Computed values

When a neutral missing Sb atom (VSb) (site 2 of 2) in ZrY₅Sb₆ [C2/m] (36-atom supercell, elemental reference states) is calculated with r2SCAN+SOC (remark: doubtful: it includes the strain energy of another functional's geometry), the formation energy is 3.6 eV. When Sr incorporated on the K sublattice (SrK) in Ru₂NaKO₆ [C2/c] (1/4 substitution) is calculated with PET-OMat-S (machine-learned potential) (remark: not the ground state), the substitution energy is -2.3 eV. We ran r²SCAN on Mn incorporated on the Co sublattice (MnCo) in inverse Heusler CoFe₂Ge (1/8 substitution) and found that its substitution energy is 0.2 eV. We ran mBEEF on a neutral missing Co atom (VCo) in Al₄PtCo₂Ru [R3̄m] (32-atom supercell, elemental reference states) (remark: doubtful: it includes the strain energy of another functional's geometry) and found that its formation energy is 1.3 eV. We ran HSE on the (10-10) surface of VIrGa [P-62m] (18.6 Å film) and found that its work function is 4.5 eV. We ran GGA-PBEsol on a (110) slab of Si₂GeSn [Fmm2] (13.0 Å thick hydrogen-passivated film) and found that its electron affinity is 4.0 eV. We ran r²SCAN on a neutral Y-on-Al antisite defect (YAl) (12-fold site) in Al₅Mn₂Y [I4/mmm] (periodic cell with 32 atoms) and found that its density of states within about 0.4 eV of the Fermi level is 0.455 states/eV per atom, its spin polarisation near the Fermi level is -23.56 % and its largest spin moment on one atom is 3.431 μB. We ran HSE on Zn₅MgS₅Se [R3m] and found that its calculated widest gap near the Fermi level is 2.716 eV and its calculated gap between filled and empty levels is 2.716 eV.